First-principles data

compound  system  functional  remark  log10[k(250 °C)/s⁻¹] for the adsorbed precursor state reacting
OH-terminated amorphous SiO2 (4.1 OH nm⁻²)  reaction O-H* + Hf(MeCp)2Me(OMe) → O-Hf(MeCp)2Me* + MeOH (Hf(MeCp)2Me(OMe) = methoxo(methyl)bis(methylcyclopentadienyl)hafnium) at a full inhibitor layer of trimethoxy(propyl)silane (bound by Si(nPr)(OMe)3 + H* → SiC5H13O2* + CH4O; 2.8 per nm²), lateral cell area 1.45 nm², under 10 Pa of gas  transition-state theory on optB88-vdW//r2SCAN+rVV10  not checked against measurements; from a constrained structure, not a true saddle; one patch of a glass that a learned potential made; the slab has a lower form; with estimated vibrations  -32.6
amorphous Si3N4, surface groups: 4.3 NH2/nm² + 4.3 NH/nm²  reaction [C5H7O2]* + HfCp2Cl2 → Cl* + [C5H7O2]Hf(C5H5)2Cl (HfCp2Cl2 = dichlorobis(cyclopentadienyl)hafnium) at a full inhibitor layer of acetylacetone (enol) (bound by Hacac + NH2* → C5H7O2* + NH3; 3.4 per nm²), less one molecule per cell,, lateral cell area 1.16 nm², under 10 Pa of gas  transition-state theory on optB88-vdW//r2SCAN+rVV10  not checked against measurements; a higher saddle may lie on the way; from a constrained structure, not a true saddle; its edge-sharing tetrahedra may be unusually reactive; one patch of a glass that a learned potential made; the slab has a lower form; with estimated vibrations  -24.3